DFT-r2SCAN run on MnV2N3 (P-62m), without spin polarization finished: mean atomic volume = 8.2 Å^3/atom